At the DFT (r2SCAN) level, TiTc [Pm-3m] shows a scattering efficiency of the strongest Raman-active phonon of 0 ×10⁻⁹ per cm per sr and a total Raman scattering efficiency S of 0 ×10⁻⁹ per cm per sr.
According to DFT (r2SCAN), the Ni-Cu-Zn compound NiCu2Zn [P4/mmm, No. 123] has a scattering efficiency of the strongest Raman-active phonon of 0 ×10⁻⁹ per cm per sr and a total Raman scattering efficiency S of 0 ×10⁻⁹ per cm per sr.
At the DFT (r2SCAN) level, rock salt niobium monocarbide shows a scattering efficiency of the strongest Raman-active phonon of 0 ×10⁻⁹ per cm per sr and a total Raman scattering efficiency S of 0 ×10⁻⁹ per cm per sr.
According to DFT (r2SCAN), Cu3N (copper(I) nitride) [Pm-3m, No. 221] has a scattering efficiency of the strongest Raman-active phonon of 0 ×10⁻⁹ per cm per sr, a total Raman scattering efficiency S of 0 ×10⁻⁹ per cm per sr and a mean ε_∞ of 12.54.
At the DFT (r2SCAN) level, Zr2CN [P4/mmm] shows a scattering efficiency of the strongest Raman-active phonon of 0 ×10⁻⁹ per cm per sr and a total Raman scattering efficiency S of 0 ×10⁻⁹ per cm per sr.
According to DFT (r2SCAN), HfRh3 [Pm-3m] has a scattering efficiency of the strongest Raman-active phonon of 0 ×10⁻⁹ per cm per sr and a total Raman scattering efficiency S of 0 ×10⁻⁹ per cm per sr.
At the DFT (r2SCAN) level, rock salt gadolinium phosphide shows a scattering efficiency of the strongest Raman-active phonon of 0 ×10⁻⁹ per cm per sr and a total Raman scattering efficiency S of 0 ×10⁻⁹ per cm per sr.
According to DFT (r2SCAN), NaCl-type yttrium arsenide has a scattering efficiency of the strongest Raman-active phonon of 0 ×10⁻⁹ per cm per sr and a total Raman scattering efficiency S of 0 ×10⁻⁹ per cm per sr.
According to DFT (r2SCAN), Sc3MgC (scandium magnesium carbide) [Pm-3m, No. 221] has a scattering efficiency of the strongest Raman-active phonon of 0 ×10⁻⁹ per cm per sr and a total Raman scattering efficiency S of 0 ×10⁻⁹ per cm per sr.
According to DFT (r2SCAN), B2 LaMg [Pm-3m] has a scattering efficiency of the strongest Raman-active phonon of 0 ×10⁻⁹ per cm per sr and a total Raman scattering efficiency S of 0 ×10⁻⁹ per cm per sr.
According to DFT (r2SCAN), HfZr3C4 [Pm-3m] has a scattering efficiency of the strongest Raman-active phonon of 0 ×10⁻⁹ per cm per sr and a total Raman scattering efficiency S of 0 ×10⁻⁹ per cm per sr.
According to DFT (r2SCAN), L12 FeNi3 has a scattering efficiency of the strongest Raman-active phonon of 0 ×10⁻⁹ per cm per sr and a total Raman scattering efficiency S of 0 ×10⁻⁹ per cm per sr.